First-principles data

Zr2HgAl (#38) by DFT-PBEsol → ΔE_f -0.34 eV/atom